DFT results

r2SCAN predicts that the (100) surface of MgLaRhSi2 in I-4m2 (8.2 Å film) has a surface energy σ of 1.41 J/m^2.

PBEsol predicts that a (100)-oriented surface of zircon-type EuCrO4 (3.6 Å film) has a work function φ of 4.35 eV.

PBEsol gives a neutral Mn-on-W antisite in WCrMn4 in F-43m (24-atom cell) (remark: doubtful) a total spin moment m_s of the cell of 0.064 μ_B.

PBEsol predicts that a Sr atom occupying a La lattice site (Sr_La) in orthorhombic lanthanum titanium trioxide (1 in 8) has an energy of substitution of -0.23 eV.

LAK gives a neutral P vacancy (site 1 of 4) in Nb8As3P5 in Amm2 (32-atom cell, from the pure elements) (remark: doubtful: it includes the strain energy of another functional's geometry) a formation energy of 3.82 eV.

LDA gives a (110)-oriented surface of Sc8C2O in C2/m, #12 (5.6 Å film) a work function φ of 3.08 eV.

r2SCAN predicts that a (100)-oriented surface of AgZnPS4 in I-4, #82 (11.3 Å film) has an E_vac − E_VBM of 6.30 eV.

HLE17 predicts that a sheet of YPSe4 in P-1 (2 layers) has an E_vac − E_CBM of 5.71 eV.

PBEsol+DMFT gives a S atom occupying a N lattice site (S_N) in Mn6CN2 in P-31m, #162 (1 in 6) a long-time d-shell moment in the paramagnet (maximum over sites) of 2.576 μ_B and a largest instantaneous d-shell moment m_inst of 3.035 μ_B.

optB86b-vdW gives an I atom occupying a Te lattice site (I_Te) in PtTe in R-3m, #166 (1 in 26) a mean density of states in a window of roughly ±0.4 eV centred on E_F of 0.441 states/eV per atom.

HSE06 gives the (11-20) surface of BaPdCuGa in R3m (8.7 Å film) a mean density of states in a window of roughly ±0.2 eV centred on E_F of 0.554 states/eV per atom.

PBEsol gives BeCu2Cl4 in I-42m a heat of formation of -0.88 eV atom⁻¹.

GAM predicts that a Bi atom occupying a S lattice site (Bi_S) (site 1 of 3) in wurtzstannite copper zinc germanium sulfide (1 in 16) (remark: doubtful: it includes the strain energy of another functional's geometry) has an energy of substitution of 2.67 eV.

HSE06 predicts that a (100)-oriented surface of Ta2RuPt in I4/mmm, #139 (8.1 Å film) has a mean density of states in a window of roughly ±0.2 eV centred on E_F of 0.726 states/eV per atom.

MS1 gives a Pb atom occupying an In lattice site (Pb_In) (site 1 of 8) in In4P3Sb in P1, #1 (1 in 16) (remark: doubtful: the moment doesn't fit the electron count, so bands are partly filled on this k-mesh) a total spin moment m_s of the cell of 0.667 μ_B and a largest single-site spin moment (m_max) of 0.079 μ_B.

PBEsol+DMFT predicts that a (100)-oriented surface of ZrMnGe in I4/mmm, #139 (11.3 Å film) has a long-time d-shell moment in the paramagnet (maximum over sites) of 3.787 μ_B and a largest instantaneous d-shell moment m_inst of 3.881 μ_B.

SOGGA gives a (100)-oriented surface of RbMgAgTe2 in I-4m2, #119 (13.4 Å film) an E_vac − E_VBM of 4.27 eV.

HSE06 predicts that a neutral Ga vacancy (8-fold site) in CaIrGa3 in I4mm (25-atom cell) has a mean density of states in a window of roughly ±0.4 eV centred on E_F of 0.387 states/eV per atom.

AM05 gives La substituting for Ba in BaZn5 in Cmcm (1 in 4) a mean density of states in a window of roughly ±0.4 eV centred on E_F of 0.385 states/eV per atom.

r²SCAN+D3(BJ)-ATM gives a Ba atom occupying a Sr lattice site (Ba_Sr) in cubic perovskite strontium metasilicate (1 in 8) an energy of substitution of 1.53 eV.

TM gives a neutral Cu monovacancy (V_Cu) in Ag2CuSn in P4/mmm, #123 (32-atom cell) a mean density of states in a window of roughly ±0.4 eV centred on E_F of 0.315 states/eV per atom.

PBEsol gives a (001)-oriented surface of BaPtGe in P2_13, #198 (10.1 Å film) a surface energy σ of 1.02 J/m^2.

TASK predicts that a (0001) film of Ir (about 13 Å thick, with Pd for the outermost Ir) has a mean density of states in a window of roughly ±0.2 eV centred on E_F of 1.244 states/eV per atom.

MACE-MPA-0 (machine-learned potential) gives a Gd atom occupying a Mo lattice site (Gd_Mo) in alpha-molybdenum diboride in P6/mmm, #191 (1 in 8) an energy of substitution of -1.00 eV.